{"compound": "Sc₃MoN₄", "space_group": "C2/m", "method": "r2SCAN", "magnetic moment per atom [Bohr magnetons per atom]": 0.0}